Relaxed structures from a DFT study of a Si vacancy near the interface of pseudomorphic Si on Si0.75Ge0.25(001)

They can include metastable forms and reference structures, such as a clean host or a free molecule. Learned potentials proposed many of the starting structures, and made any amorphous part.

A periodic cell (Ge30Si209, charge +2), relaxed in HSE06:
239
Lattice="12.287 0 0 0 12.287 0 0 0 32.6992" pbc="T T T"
Si 7.988 0.604 0.685
Si 11.671 1.872 0.689
Si 3.066 3.06 0.708
Si 6.741 4.328 0.687
Ge 10.44 5.525 0.713
Si 1.847 6.746 0.706
Si 5.52 8 0.704
Ge 9.204 9.219 0.712
Ge 0.636 10.404 0.689
Si 4.31 11.673 0.714
Si 2.429 4.895 2.049
Si 6.164 6.168 2.043
Ge 0.013 0.026 2.076
Si 3.693 1.227 2.069
Ge 7.378 2.466 2.071
Si 11.072 3.666 2.095
Si 9.843 7.377 2.111
Si 1.243 8.557 2.099
Si 4.902 9.829 2.077
Si 8.548 11.081 2.078
Si 1.883 0.617 3.447
Si 5.52 1.813 3.441
Si 0.609 4.316 3.44
Ge 4.289 5.549 3.417
Si 7.986 6.775 3.418
Si 3.069 9.222 3.447
Si 6.731 10.45 3.443
Si 9.25 3.058 3.457
Si 11.69 7.967 3.458
Ge 10.401 11.677 3.478
Si 6.145 0.005 4.812
Ge 1.222 2.458 4.842
Ge 4.916 3.66 4.849
Ge 8.614 4.924 4.825
Si 0.006 6.134 4.829
Si 3.644 7.388 4.812
Si 7.364 8.597 4.762
Si 11.077 9.8 4.8
Si 2.492 11.079 4.795
Si 9.81 1.258 4.868
Si 7.96 0.651 6.187
Si 11.64 1.846 6.236
Si 3.06 3.078 6.25
Si 6.771 4.292 6.228
Si 10.482 5.516 6.216
Si 1.84 6.745 6.188
Ge 5.531 7.955 6.169
Ge 9.222 9.167 6.167
Ge 0.627 10.468 6.185
Si 4.301 11.728 6.164
Si 1.221 8.579 7.534
Si 0.001 0.034 7.599
Si 3.692 1.239 7.577
Si 7.372 2.465 7.578
Si 11.059 3.687 7.597
Si 2.452 4.923 7.578
Si 6.137 6.105 7.582
Si 9.813 7.315 7.572
Ge 4.93 9.88 7.55
Ge 8.622 11.084 7.57
Si 1.852 0.641 8.936
Si 5.53 1.875 8.93
Si 9.209 3.062 8.947
Si 0.62 4.308 8.947
Si 4.3 5.491 8.936
Si 7.979 6.709 8.92
Ge 11.663 7.992 8.945
Ge 3.036 9.232 8.941
Si 6.775 10.454 8.946
Si 10.477 11.692 8.974
Ge 6.182 0.029 10.317
Si 9.825 1.232 10.313
Si 1.269 2.481 10.299
Si 4.91 3.678 10.327
Si 8.558 4.891 10.295
Si 0.028 6.135 10.318
Ge 3.694 7.337 10.34
Ge 7.384 8.583 10.31
Si 11.055 9.857 10.346
Si 2.4 11.093 10.306
Si 8.034 0.637 11.724
Ge 11.706 1.827 11.683
Si 3.07 3.083 11.698
Si 6.743 4.299 11.688
Ge 10.417 5.564 11.657
Si 1.827 6.738 11.715
Si 5.551 7.945 11.719
Si 9.223 9.25 11.703
Si 0.615 10.442 11.69
Ge 4.261 11.691 11.686
Si 7.392 2.481 13.046
Si 1.253 8.608 13.033
Si 3.646 1.248 13.076
Ge 11.059 3.713 13.111
Si 2.471 4.923 13.073
Si 6.145 6.128 13.087
Si 9.778 7.406 13.051
Ge 4.932 9.806 13.093
Si 8.615 11.066 13.08
Si 0.014 12.244 13.083
Si 1.832 0.583 14.436
Ge 5.529 1.853 14.435
Si 9.177 3.104 14.449
Si 0.671 4.311 14.449
Si 4.291 5.531 14.45
Si 7.979 6.764 14.436
Ge 11.661 8.021 14.399
Si 3.049 9.192 14.447
Si 10.463 11.671 14.434
Si 6.794 10.457 14.46
Ge 9.804 1.229 15.813
Ge 1.243 2.446 15.832
Si 4.919 3.724 15.826
Si 8.584 4.932 15.805
Si 3.689 7.397 15.828
Si 7.381 8.604 15.793
Si 11.041 9.829 15.836
Si 2.481 11.028 15.813
Si 6.145 12.271 15.818
Ge 0 6.167 15.859
Si 0.585 10.549 17.113
Si 7.947 0.604 17.197
Si 11.66 1.841 17.195
Si 3.107 3.095 17.185
Si 6.761 4.314 17.172
Si 10.413 5.494 17.186
Si 1.894 6.741 17.204
Si 5.548 7.991 17.155
Si 9.197 9.219 17.172
Si 4.299 11.685 17.163
Si 3.694 1.239 18.531
Si 7.362 2.464 18.527
Si 6.154 6.155 18.519
Si 9.832 7.367 18.496
Si 4.897 9.826 18.49
Si 8.573 11.049 18.53
Si 11.047 3.673 18.553
Si 2.47 4.926 18.576
Si 12.279 12.284 18.571
Si 1.85 0.628 19.881
Si 5.531 1.844 19.886
Si 9.202 3.062 19.889
Si 0.613 4.285 19.885
Si 4.331 5.523 19.894
Si 7.99 6.759 19.892
Si 11.593 7.949 19.934
Si 3.102 9.216 19.883
Si 6.734 10.437 19.891
Si 10.412 11.673 19.884
Si 9.818 1.227 21.242
Si 1.228 2.454 21.246
Si 4.921 3.678 21.244
Si 8.601 4.912 21.231
Si 0.036 6.132 21.23
Si 3.661 7.354 21.216
Si 7.365 8.599 21.227
Si 11.078 9.849 21.221
Si 2.421 11.048 21.206
Si 6.135 12.284 21.23
Si 7.98 0.607 22.587
Si 11.667 1.839 22.585
Si 3.072 3.072 22.587
Si 6.76 4.297 22.59
Si 10.434 5.538 22.578
Si 1.847 6.759 22.603
Si 5.521 7.996 22.577
Si 9.212 9.199 22.577
Si 0.613 10.443 22.597
Si 4.298 11.653 22.568
Si 12.283 0.003 23.941
Si 3.673 1.218 23.924
Si 7.371 2.452 23.937
Si 11.065 3.688 23.929
Si 2.458 4.908 23.943
Si 6.132 6.14 23.927
Si 9.833 7.372 23.936
Si 1.226 8.601 23.944
Si 4.906 9.826 23.933
Si 8.608 11.056 23.93
Si 1.84 0.613 25.288
Si 5.524 1.83 25.275
Si 9.215 3.074 25.28
Si 0.612 4.302 25.289
Si 4.298 5.527 25.288
Si 7.979 6.759 25.279
Si 11.67 7.987 25.293
Si 3.07 9.215 25.291
Si 6.76 10.435 25.279
Si 10.444 11.67 25.29
Si 9.831 1.231 26.637
Si 1.228 2.458 26.637
Si 4.911 3.677 26.628
Si 8.594 4.911 26.631
Si 12.283 6.142 26.642
Si 3.684 7.37 26.636
Si 7.372 8.597 26.634
Si 11.057 9.83 26.642
Si 2.457 11.06 26.638
Si 6.143 12.282 26.63
Si 7.983 0.614 27.982
Si 11.674 1.845 27.99
Si 3.072 3.072 27.986
Si 6.751 4.292 27.982
Si 10.436 5.525 27.985
Si 1.842 6.759 27.988
Si 5.528 7.981 27.982
Si 9.213 9.215 27.988
Si 0.616 10.444 27.988
Si 4.301 11.671 27.986
Si 0.005 0.001 29.337
Si 3.688 1.231 29.338
Si 7.365 2.452 29.338
Si 11.055 3.687 29.343
Si 2.459 4.916 29.335
Si 6.133 6.136 29.331
Si 9.821 7.367 29.334
Si 1.232 8.603 29.338
Si 4.918 9.824 29.33
Si 8.599 11.062 29.337
Si 1.847 0.614 30.69
Si 5.525 1.843 30.698
Si 9.207 3.066 30.688
Si 0.62 4.304 30.687
Si 4.295 5.529 30.695
Si 7.973 6.755 30.679
Si 11.67 7.98 30.674
Si 3.083 9.209 30.686
Si 6.753 10.446 30.684
Si 10.447 11.68 30.682
Si 9.832 1.229 32.046
Si 1.231 2.46 32.04
Si 8.572 4.91 32.024
Si 0.02 6.154 32.032
Si 7.341 8.593 32.027
Si 11.054 9.825 32.007
Si 2.498 11.062 32.027
Si 6.143 12.283 32.045
Si 4.902 3.687 32.051
Si 3.684 7.371 32.054

A periodic cell (Ge30Si209, charge +1, net moment 1 μB), relaxed in HSE06:
239
Lattice="12.287 0 0 0 12.287 0 0 0 32.6992" pbc="T T T"
Si 7.988 0.601 0.682
Si 11.671 1.869 0.687
Si 3.067 3.058 0.706
Si 6.742 4.326 0.685
Ge 10.439 5.523 0.71
Si 1.847 6.744 0.704
Si 5.52 7.998 0.702
Ge 9.203 9.216 0.709
Ge 0.635 10.402 0.687
Si 4.311 11.67 0.712
Si 2.431 4.895 2.048
Si 6.167 6.168 2.043
Ge 0.015 0.026 2.078
Si 3.696 1.227 2.07
Ge 7.381 2.466 2.071
Si 11.074 3.666 2.094
Si 9.845 7.377 2.11
Si 1.246 8.557 2.099
Si 4.905 9.829 2.078
Si 8.55 11.081 2.077
Si 5.523 1.817 3.444
Si 0.61 4.32 3.44
Ge 4.291 5.553 3.419
Si 7.988 6.78 3.421
Si 3.071 9.226 3.449
Si 6.733 10.455 3.446
Si 1.885 0.621 3.45
Si 9.252 3.062 3.46
Si 11.691 7.972 3.459
Ge 10.402 11.681 3.481
Si 6.149 0.011 4.818
Ge 1.224 2.465 4.845
Ge 8.617 4.931 4.83
Si 0.01 6.141 4.831
Si 3.65 7.395 4.816
Si 7.37 8.605 4.768
Si 11.081 9.807 4.805
Si 2.496 11.085 4.801
Si 9.812 1.264 4.873
Ge 4.92 3.666 4.853
Si 7.963 0.662 6.197
Si 11.642 1.857 6.243
Si 6.775 4.303 6.235
Si 10.485 5.528 6.221
Si 1.844 6.756 6.191
Ge 5.536 7.967 6.175
Ge 9.226 9.18 6.178
Ge 0.63 10.479 6.192
Si 4.306 11.737 6.172
Si 3.062 3.089 6.253
Si 1.227 8.591 7.541
Si 0.006 0.048 7.609
Si 3.694 1.253 7.584
Si 7.375 2.478 7.589
Si 11.064 3.702 7.605
Si 2.458 4.936 7.583
Si 6.145 6.119 7.59
Si 9.819 7.328 7.583
Ge 4.937 9.89 7.562
Ge 8.631 11.101 7.586
Si 1.855 0.659 8.949
Si 5.528 1.894 8.938
Si 4.305 5.51 8.941
Si 7.986 6.724 8.933
Si 9.214 3.082 8.958
Si 0.627 4.326 8.954
Ge 11.67 8.008 8.957
Ge 3.04 9.247 8.953
Si 6.783 10.468 8.961
Si 10.486 11.716 8.994
Ge 6.179 0.049 10.322
Si 9.84 1.265 10.334
Si 1.274 2.504 10.311
Si 4.912 3.702 10.335
Si 8.568 4.909 10.313
Si 0.04 6.153 10.33
Ge 7.396 8.597 10.33
Si 2.404 11.109 10.318
Ge 3.699 7.353 10.353
Si 11.066 9.876 10.359
Si 8.032 0.663 11.722
Ge 11.719 1.871 11.717
Si 3.073 3.116 11.711
Si 6.745 4.324 11.7
Ge 10.432 5.584 11.675
Si 1.834 6.761 11.735
Si 5.555 7.964 11.734
Si 9.239 9.266 11.723
Si 0.621 10.464 11.709
Ge 4.263 11.709 11.7
Si 3.647 1.277 13.076
Si 7.397 2.504 13.053
Si 2.478 4.949 13.101
Si 6.147 6.147 13.105
Si 9.813 7.423 13.076
Si 1.261 8.631 13.057
Ge 4.926 9.82 13.111
Si 8.611 11.098 13.071
Si 0.018 12.274 13.093
Ge 11.096 3.769 13.164
Si 1.843 0.612 14.44
Ge 5.533 1.867 14.441
Si 7.999 6.778 14.435
Si 10.447 11.697 14.424
Si 9.187 3.131 14.453
Si 0.698 4.408 14.539
Si 4.294 5.562 14.481
Ge 11.686 8.046 14.451
Si 3.051 9.211 14.483
Si 6.8 10.474 14.458
Ge 9.803 1.254 15.809
Ge 1.25 2.477 15.837
Si 4.93 3.736 15.832
Si 8.612 4.957 15.812
Si 7.408 8.618 15.782
Si 11.043 9.892 15.819
Si 2.452 11.063 15.813
Si 6.137 12.276 15.822
Si 3.693 7.411 15.87
Ge 0.121 6.294 16.01
Si 5.584 7.999 17.135
Si 0.572 10.544 17.135
Si 7.947 0.611 17.189
Si 11.654 1.877 17.196
Si 3.116 3.109 17.199
Si 6.781 4.321 17.172
Si 10.451 5.532 17.193
Si 9.213 9.247 17.158
Si 4.288 11.668 17.161
Si 2.006 7.012 17.511
Si 12.257 0.028 18.527
Si 3.687 1.229 18.523
Si 7.361 2.462 18.525
Si 11.045 3.699 18.55
Si 6.144 6.149 18.515
Si 9.787 7.376 18.486
Si 4.876 9.789 18.481
Si 8.553 11.049 18.525
Si 2.495 4.948 18.573
Si 2.952 8.95 19.607
Si 1.839 0.574 19.854
Si 5.531 1.814 19.877
Si 9.205 3.056 19.881
Si 0.633 4.264 19.869
Si 4.349 5.473 19.914
Si 7.967 6.746 19.897
Si 6.71 10.41 19.869
Si 10.406 11.674 19.858
Si 11.436 7.892 20.042
Si 2.398 10.889 21.05
Si 9.809 1.212 21.232
Si 1.233 2.414 21.224
Si 4.936 3.634 21.248
Si 8.595 4.896 21.227
Si 0.04 6.091 21.24
Si 3.675 7.328 21.183
Si 7.349 8.588 21.224
Si 11.048 9.86 21.231
Si 6.123 12.249 21.216
Si 4.243 11.575 22.479
Si 7.967 0.585 22.573
Si 11.668 1.817 22.568
Si 3.069 3.038 22.573
Si 6.763 4.271 22.593
Si 10.425 5.514 22.582
Si 1.864 6.739 22.585
Si 5.504 7.968 22.561
Si 9.187 9.184 22.58
Si 0.629 10.41 22.553
Si 3.659 1.153 23.871
Si 7.37 2.424 23.932
Si 11.063 3.66 23.924
Si 2.457 4.882 23.926
Si 6.128 6.123 23.915
Si 9.828 7.356 23.931
Si 1.224 8.577 23.925
Si 4.896 9.806 23.906
Si 8.598 11.044 23.928
Si 0.006 12.26 23.91
Si 5.506 1.791 25.242
Si 1.839 0.588 25.267
Si 9.212 3.048 25.275
Si 0.613 4.283 25.278
Si 4.295 5.505 25.275
Si 7.972 6.738 25.271
Si 11.671 7.969 25.281
Si 3.066 9.196 25.274
Si 6.743 10.418 25.263
Si 10.45 11.649 25.269
Si 9.837 1.207 26.626
Si 1.229 2.436 26.622
Si 4.904 3.645 26.604
Si 8.592 4.892 26.622
Si 12.282 6.125 26.631
Si 3.68 7.351 26.622
Si 7.365 8.583 26.621
Si 11.057 9.812 26.631
Si 2.454 11.04 26.626
Si 6.137 12.263 26.619
Si 7.982 0.597 27.968
Si 11.676 1.829 27.981
Si 3.07 3.054 27.974
Si 6.744 4.269 27.964
Si 10.434 5.511 27.976
Si 1.84 6.745 27.978
Si 5.523 7.966 27.971
Si 9.208 9.203 27.975
Si 0.614 10.43 27.98
Si 4.296 11.656 27.978
Si 3.686 1.217 29.331
Si 7.366 2.437 29.327
Si 11.057 3.674 29.335
Si 2.458 4.902 29.325
Si 6.13 6.119 29.317
Si 9.819 7.356 29.323
Si 1.231 8.59 29.331
Si 4.916 9.81 29.322
Si 8.598 11.049 29.328
Si 0.006 12.275 29.331
Si 1.846 0.606 30.686
Si 5.525 1.834 30.691
Si 9.207 3.057 30.68
Si 0.62 4.295 30.681
Si 4.293 5.52 30.687
Si 7.97 6.745 30.668
Si 11.667 7.972 30.668
Si 3.081 9.201 30.681
Si 6.751 10.436 30.677
Si 10.446 11.671 30.675
Si 9.833 1.222 32.041
Si 1.232 2.454 32.037
Si 4.903 3.68 32.046
Si 8.573 4.903 32.018
Si 0.02 6.147 32.027
Si 3.685 7.364 32.05
Si 7.341 8.584 32.021
Si 11.054 9.818 32.002
Si 2.499 11.055 32.025
Si 6.144 12.276 32.041

A periodic cell (Ge30Si209, net moment 2 μB), relaxed in HSE06:
239
Lattice="12.287 0 0 0 12.287 0 0 0 32.6992" pbc="T T T"
Si 7.986 0.6 0.68
Si 11.668 1.868 0.685
Si 3.064 3.056 0.704
Si 6.74 4.324 0.683
Ge 10.436 5.521 0.707
Si 1.844 6.742 0.702
Si 5.517 7.995 0.701
Ge 9.2 9.214 0.706
Ge 0.632 10.4 0.685
Si 4.308 11.669 0.711
Si 2.43 4.895 2.047
Si 6.167 6.167 2.043
Ge 0.015 0.026 2.076
Si 3.696 1.226 2.069
Ge 7.38 2.465 2.07
Si 11.073 3.666 2.093
Si 9.844 7.377 2.109
Si 1.245 8.556 2.098
Si 4.904 9.829 2.077
Si 8.55 11.08 2.076
Si 5.522 1.817 3.444
Si 0.61 4.321 3.44
Ge 4.29 5.553 3.42
Si 7.988 6.781 3.421
Si 3.071 9.227 3.449
Si 6.733 10.456 3.446
Si 1.885 0.621 3.45
Si 9.251 3.063 3.46
Si 11.691 7.973 3.459
Ge 10.402 11.682 3.481
Si 6.151 0.013 4.819
Ge 1.225 2.466 4.847
Ge 8.619 4.933 4.831
Si 0.012 6.143 4.832
Si 3.652 7.396 4.817
Si 7.372 8.607 4.768
Si 11.082 9.808 4.806
Si 2.498 11.086 4.802
Si 9.814 1.266 4.875
Ge 4.921 3.668 4.854
Si 7.965 0.665 6.199
Si 11.644 1.86 6.246
Si 6.777 4.306 6.237
Si 10.487 5.531 6.223
Si 1.846 6.759 6.193
Ge 5.539 7.971 6.176
Ge 9.229 9.183 6.18
Ge 0.632 10.481 6.195
Si 4.308 11.74 6.175
Si 3.064 3.091 6.255
Si 1.231 8.594 7.545
Si 0.01 0.052 7.612
Si 3.698 1.257 7.587
Si 7.379 2.482 7.592
Si 11.068 3.705 7.608
Si 2.462 4.94 7.585
Si 6.15 6.124 7.592
Si 9.824 7.331 7.586
Ge 4.941 9.894 7.566
Ge 8.635 11.105 7.59
Si 5.532 1.898 8.942
Si 4.311 5.517 8.943
Si 7.991 6.728 8.936
Si 1.859 0.664 8.954
Si 9.218 3.086 8.962
Si 0.631 4.33 8.958
Ge 11.675 8.012 8.961
Ge 3.044 9.251 8.958
Si 6.788 10.472 8.965
Si 10.491 11.721 8.999
Ge 6.186 0.054 10.327
Si 9.847 1.272 10.341
Si 1.28 2.51 10.317
Si 4.919 3.71 10.337
Si 8.576 4.915 10.318
Si 0.045 6.157 10.336
Ge 7.404 8.601 10.334
Si 2.41 11.115 10.323
Ge 3.706 7.358 10.358
Si 11.073 9.881 10.365
Si 8.039 0.668 11.728
Ge 11.725 1.881 11.727
Si 3.081 3.128 11.712
Si 6.752 4.33 11.705
Ge 10.439 5.589 11.683
Si 1.84 6.767 11.742
Si 5.563 7.969 11.739
Si 9.247 9.27 11.73
Si 0.629 10.47 11.715
Ge 4.271 11.714 11.705
Si 3.658 1.291 13.073
Si 7.406 2.511 13.059
Si 2.483 4.957 13.11
Si 6.155 6.153 13.111
Si 9.823 7.429 13.085
Si 1.268 8.637 13.065
Ge 4.936 9.825 13.116
Si 8.622 11.104 13.079
Si 0.025 12.282 13.1
Ge 11.107 3.78 13.179
Si 1.857 0.63 14.434
Ge 5.54 1.875 14.447
Si 8.008 6.782 14.441
Si 10.459 11.696 14.435
Si 9.194 3.137 14.463
Si 4.301 5.574 14.488
Ge 11.695 8.053 14.464
Si 3.063 9.218 14.486
Si 6.812 10.476 14.465
Si 0.706 4.428 14.56
Ge 9.812 1.258 15.816
Ge 1.255 2.485 15.843
Si 4.934 3.744 15.839
Si 8.624 4.964 15.823
Si 7.429 8.622 15.792
Si 11.06 9.897 15.837
Si 2.466 11.086 15.798
Si 6.148 12.282 15.826
Si 3.702 7.419 15.881
Ge 0.132 6.316 16.041
Si 5.6 8.001 17.134
Si 0.614 10.544 17.129
Si 7.957 0.609 17.195
Si 11.661 1.88 17.206
Si 3.115 3.126 17.208
Si 6.786 4.327 17.178
Si 10.451 5.555 17.214
Si 9.236 9.229 17.176
Si 4.298 11.674 17.16
Si 2.027 7.064 17.546
Si 12.26 0.02 18.524
Si 3.687 1.234 18.523
Si 7.366 2.463 18.527
Si 6.143 6.151 18.526
Si 9.81 7.381 18.541
Si 4.882 9.789 18.479
Si 8.567 11.044 18.526
Si 11.05 3.706 18.553
Si 2.483 4.965 18.582
Si 2.937 8.927 19.555
Si 1.836 0.572 19.852
Si 5.532 1.813 19.877
Si 9.208 3.057 19.885
Si 0.626 4.282 19.886
Si 4.342 5.471 19.913
Si 7.973 6.746 19.886
Si 11.626 7.933 19.909
Si 6.717 10.404 19.865
Si 10.422 11.65 19.868
Si 2.383 10.869 21.028
Si 9.811 1.2 21.224
Si 1.226 2.414 21.219
Si 4.93 3.631 21.248
Si 8.591 4.897 21.23
Si 12.277 6.109 21.239
Si 3.656 7.328 21.171
Si 7.347 8.579 21.226
Si 11.037 9.8 21.211
Si 6.121 12.242 21.211
Si 5.491 7.965 22.547
Si 0.606 10.396 22.529
Si 4.231 11.561 22.461
Si 7.965 0.577 22.569
Si 11.661 1.812 22.567
Si 3.061 3.032 22.57
Si 6.759 4.267 22.588
Si 10.43 5.498 22.585
Si 1.839 6.726 22.564
Si 9.193 9.189 22.57
Si 3.65 1.142 23.859
Si 7.363 2.417 23.926
Si 11.045 3.65 23.927
Si 2.447 4.881 23.917
Si 6.116 6.12 23.907
Si 9.815 7.348 23.92
Si 1.216 8.57 23.908
Si 4.886 9.799 23.898
Si 8.586 11.031 23.924
Si -0.001 12.246 23.896
Si 5.497 1.782 25.233
Si 1.829 0.58 25.258
Si 9.204 3.034 25.278
Si 0.603 4.275 25.271
Si 4.285 5.498 25.267
Si 7.965 6.735 25.262
Si 11.661 7.963 25.268
Si 3.054 9.19 25.263
Si 6.732 10.416 25.258
Si 10.441 11.642 25.261
Si 9.828 1.196 26.625
Si 1.223 2.43 26.614
Si 4.896 3.638 26.596
Si 8.582 4.887 26.614
Si 12.275 6.12 26.621
Si 3.672 7.348 26.614
Si 7.356 8.578 26.614
Si 11.05 9.806 26.621
Si 2.446 11.033 26.618
Si 6.126 12.257 26.615
Si 7.973 0.588 27.966
Si 11.67 1.824 27.975
Si 3.064 3.049 27.968
Si 6.737 4.264 27.958
Si 10.427 5.506 27.968
Si 1.833 6.741 27.971
Si 5.515 7.962 27.965
Si 9.201 9.198 27.968
Si 0.607 10.425 27.973
Si 4.286 11.652 27.974
Si 3.68 1.214 29.328
Si 7.361 2.432 29.322
Si 11.052 3.67 29.328
Si 2.453 4.899 29.319
Si 6.124 6.114 29.312
Si 9.814 7.352 29.317
Si 1.225 8.586 29.325
Si 4.91 9.806 29.318
Si 8.591 11.042 29.326
Si 0.001 12.271 29.326
Si 1.841 0.603 30.684
Si 5.52 1.83 30.688
Si 9.202 3.054 30.676
Si 0.615 4.292 30.676
Si 4.288 5.517 30.683
Si 7.964 6.741 30.663
Si 11.662 7.969 30.663
Si 3.075 9.197 30.678
Si 6.745 10.431 30.675
Si 10.441 11.668 30.671
Si 9.83 1.22 32.038
Si 1.229 2.452 32.035
Si 4.9 3.678 32.043
Si 8.57 4.901 32.014
Si 0.017 6.145 32.023
Si 3.681 7.362 32.047
Si 7.337 8.581 32.018
Si 11.051 9.816 31.999
Si 2.496 11.053 32.022
Si 6.141 12.274 32.038

A periodic cell (Ge30Si209, charge -1, net moment 1 μB), relaxed in HSE06:
239
Lattice="12.287 0 0 0 12.287 0 0 0 32.6992" pbc="T T T"
Si 7.984 0.601 0.678
Si 11.666 1.87 0.684
Si 3.063 3.058 0.703
Si 6.738 4.326 0.68
Ge 10.434 5.523 0.705
Si 1.843 6.744 0.7
Si 5.516 7.997 0.698
Ge 9.198 9.216 0.704
Ge 0.631 10.401 0.683
Si 4.307 11.67 0.708
Si 2.428 4.896 2.048
Si 6.165 6.168 2.042
Ge 0.012 0.027 2.077
Si 3.694 1.227 2.069
Ge 7.378 2.466 2.07
Si 11.07 3.666 2.094
Si 9.841 7.378 2.109
Si 1.243 8.557 2.098
Si 4.903 9.829 2.077
Si 8.547 11.081 2.076
Si 5.521 1.817 3.447
Si 0.607 4.321 3.442
Ge 4.289 5.553 3.422
Si 7.986 6.781 3.423
Si 6.731 10.455 3.449
Si 1.883 0.621 3.452
Si 9.249 3.063 3.462
Si 11.688 7.973 3.461
Si 3.069 9.226 3.451
Ge 10.399 11.682 3.484
Si 6.148 0.012 4.824
Ge 8.616 4.932 4.836
Si 0.008 6.142 4.836
Si 3.649 7.396 4.822
Si 7.369 8.606 4.774
Si 11.079 9.807 4.811
Si 2.495 11.085 4.806
Si 9.811 1.266 4.879
Ge 1.223 2.466 4.85
Ge 4.919 3.667 4.859
Si 7.962 0.663 6.206
Si 6.774 4.304 6.245
Si 10.484 5.53 6.23
Si 1.843 6.757 6.199
Ge 5.535 7.968 6.185
Ge 9.226 9.182 6.188
Ge 0.63 10.479 6.201
Si 4.305 11.737 6.181
Si 11.642 1.858 6.251
Si 3.061 3.089 6.262
Si 0.007 0.05 7.619
Si 3.694 1.254 7.595
Si 7.376 2.48 7.602
Si 11.066 3.703 7.615
Si 2.458 4.937 7.593
Si 6.145 6.12 7.604
Si 9.82 7.33 7.595
Si 1.228 8.592 7.553
Ge 4.937 9.892 7.577
Ge 8.632 11.104 7.601
Si 7.986 6.727 8.948
Si 1.855 0.66 8.963
Si 5.528 1.894 8.952
Si 9.218 3.084 8.972
Si 0.629 4.327 8.969
Si 4.305 5.51 8.957
Ge 11.672 8.01 8.972
Ge 3.039 9.248 8.969
Si 6.784 10.47 8.978
Si 10.489 11.719 9.011
Ge 6.18 0.051 10.342
Si 1.275 2.505 10.329
Si 8.576 4.913 10.329
Si 0.043 6.154 10.348
Si 2.403 11.111 10.336
Si 9.848 1.27 10.355
Si 4.91 3.7 10.353
Ge 3.7 7.353 10.372
Ge 7.399 8.6 10.352
Si 11.071 9.878 10.378
Si 8.038 0.663 11.739
Ge 11.725 1.877 11.747
Si 3.072 3.111 11.736
Si 6.749 4.324 11.71
Ge 10.439 5.588 11.698
Si 9.246 9.267 11.745
Si 0.625 10.464 11.734
Ge 4.263 11.71 11.721
Si 1.835 6.765 11.759
Si 5.553 7.969 11.756
Si 3.636 1.268 13.107
Si 7.402 2.507 13.068
Si 2.479 4.95 13.123
Si 6.156 6.146 13.116
Si 9.833 7.43 13.104
Si 1.263 8.631 13.089
Ge 4.915 9.823 13.139
Si 8.621 11.102 13.094
Si 0.02 12.275 13.121
Ge 11.111 3.782 13.198
Si 8.009 6.781 14.445
Si 1.843 0.581 14.487
Ge 5.535 1.865 14.454
Si 9.19 3.139 14.472
Si 4.305 5.564 14.491
Ge 11.692 8.067 14.502
Si 3.046 9.22 14.524
Si 6.803 10.473 14.469
Si 10.456 11.685 14.458
Si 0.708 4.437 14.587
Ge 9.804 1.258 15.821
Si 4.935 3.735 15.844
Si 8.632 4.97 15.833
Si 7.429 8.623 15.791
Si 6.129 12.271 15.837
Ge 1.247 2.475 15.851
Si 3.71 7.402 15.884
Si 11.085 9.922 15.885
Si 2.373 11.025 15.899
Ge 0.158 6.335 16.082
Si 5.607 7.996 17.129
Si 7.946 0.604 17.198
Si 11.654 1.87 17.218
Si 3.118 3.106 17.211
Si 6.789 4.327 17.18
Si 10.456 5.576 17.229
Si 9.232 9.23 17.168
Si 4.271 11.648 17.161
Si 0.595 10.319 17.352
Si 2.079 7.076 17.593
Si 3.683 1.215 18.524
Si 7.365 2.462 18.528
Si 11.053 3.712 18.549
Si 6.152 6.152 18.527
Si 4.889 9.777 18.482
Si 8.57 11.044 18.527
Si 12.25 12.273 18.493
Si 2.5 4.947 18.576
Si 9.833 7.413 18.558
Si 2.932 8.872 19.499
Si 11.764 8.077 19.723
Si 1.815 0.564 19.835
Si 5.53 1.807 19.872
Si 9.209 3.067 19.881
Si 0.627 4.307 19.881
Si 4.352 5.463 19.913
Si 7.985 6.76 19.877
Si 6.72 10.403 19.861
Si 10.421 11.665 19.87
Si 2.374 10.842 20.988
Si 12.277 6.205 21.145
Si 9.804 1.211 21.219
Si 1.221 2.421 21.201
Si 4.938 3.626 21.245
Si 8.596 4.912 21.222
Si 3.669 7.327 21.163
Si 7.348 8.582 21.225
Si 11.03 9.787 21.173
Si 6.119 12.238 21.206
Si 4.215 11.552 22.437
Si 10.46 5.534 22.534
Si 1.829 6.733 22.53
Si 5.493 7.966 22.541
Si 0.595 10.396 22.499
Si 7.96 0.582 22.564
Si 11.661 1.822 22.555
Si 3.058 3.034 22.557
Si 6.767 4.272 22.582
Si 9.201 9.198 22.553
Si 3.648 1.139 23.842
Si 7.364 2.423 23.921
Si 11.051 3.677 23.895
Si 2.439 4.891 23.893
Si 6.119 6.124 23.901
Si 9.819 7.355 23.901
Si 1.216 8.576 23.885
Si 4.884 9.803 23.886
Si 8.588 11.033 23.912
Si 0.001 12.247 23.875
Si 1.827 0.582 25.243
Si 5.493 1.785 25.22
Si 7.971 6.739 25.249
Si 3.05 9.193 25.248
Si 6.731 10.422 25.245
Si 10.444 11.647 25.246
Si 9.213 3.049 25.257
Si 0.603 4.282 25.255
Si 4.279 5.504 25.25
Si 11.664 7.968 25.251
Si 9.833 1.206 26.607
Si 1.221 2.434 26.6
Si 4.891 3.643 26.582
Si 8.584 4.892 26.604
Si 12.275 6.127 26.609
Si 3.67 7.352 26.602
Si 7.356 8.582 26.601
Si 11.052 9.81 26.608
Si 2.445 11.037 26.606
Si 6.125 12.261 26.605
Si 6.735 4.268 27.945
Si 7.975 0.596 27.951
Si 11.67 1.828 27.965
Si 3.061 3.053 27.958
Si 10.428 5.51 27.959
Si 1.832 6.745 27.962
Si 5.515 7.965 27.953
Si 9.202 9.202 27.956
Si 0.606 10.429 27.963
Si 4.285 11.655 27.964
Si 3.678 1.217 29.32
Si 7.36 2.437 29.312
Si 11.051 3.674 29.321
Si 2.451 4.902 29.311
Si 6.123 6.117 29.303
Si 9.813 7.356 29.308
Si 1.225 8.59 29.318
Si 4.909 9.809 29.308
Si 8.592 11.048 29.314
Si 0 12.275 29.318
Si 1.839 0.606 30.678
Si 5.519 1.833 30.68
Si 9.201 3.057 30.669
Si 0.614 4.295 30.671
Si 4.287 5.519 30.677
Si 7.963 6.744 30.656
Si 11.661 7.972 30.657
Si 3.075 9.2 30.672
Si 6.745 10.435 30.666
Si 10.44 11.671 30.665
Si 9.828 1.222 32.033
Si 1.227 2.454 32.031
Si 4.899 3.68 32.038
Si 8.568 4.903 32.009
Si 0.015 6.147 32.02
Si 3.68 7.363 32.043
Si 7.335 8.584 32.013
Si 11.05 9.819 31.995
Si 2.495 11.055 32.018
Si 6.139 12.276 32.033
